Simulation summary

1. tetragonal ScSbTe (I4/mmm, no. 139), point defect Se_Te, 1 in 10: DFT-r2SCAN lattice constant a 4.159 Å, lattice constant c 17.72 Å, mean distance from the doped site to its 5 nearest neighbours 2.944 Å, change in volume per atom -0.925 %
2. tetragonal Ta₂Si (I4/mcm, no. 140): DFT-r2SCAN lattice constant a 6.171 Å, lattice constant c 5.045 Å; vs expt.: a = 6.142, c = 5.029 Å (C16)
3. tetragonal MgSc₁₄Hf (P4/mmm, no. 123): DFT-r2SCAN lattice constant a 6.521 Å, lattice constant c 9.290 Å
4. triclinic Ta₂MnSe₄ (P1̄, no. 2): DFT-PBEsol lattice constant a 3.421 Å, lattice constant b 6.269 Å, lattice constant c 7.107 Å
5. L12 AuCu₃ (Pm3̄m, no. 221): DFT-r2SCAN lattice constant a 3.734 Å, density 12.36 g/cm³, mean distance to the nearest neighbour 2.641 Å, mean distance from Cu to its 12 nearest neighbours 2.641 Å; vs expt.: a = 3.75 Å (L1_2)
6. ZnCrNiO4 (Imma), F substituting for O (next to 1 Cr, 2 Ni and 1 Zn), 1 in 16: DFT-r2SCAN lattice constant a 5.852 Å, lattice constant b 5.873 Å, lattice constant c 8.297 Å, mean distance from the doped site to its 4 nearest neighbours 2.109 Å, change in volume per atom 1.259 %
7. TaIr (Pmma), In substituting for Ta (site 1 of 2), 1 in 12: DFT-r2SCAN lattice constant a 13.81 Å, lattice constant b 2.872 Å, lattice constant c 4.829 Å, mean distance from the doped site to its 12 nearest neighbours 2.846 Å, change in volume per atom 0.617 %
8. MoW3Te8 (Imm2), Bi substituting for Te (site 2 of 4), 12.5% Bi: r2SCAN+rVV10 lattice constant a 3.520 Å, lattice constant b 28.88 Å, lattice constant c 6.118 Å, mean distance from the doped site to its 3 nearest neighbours 2.885 Å, change in volume per atom 0.352 %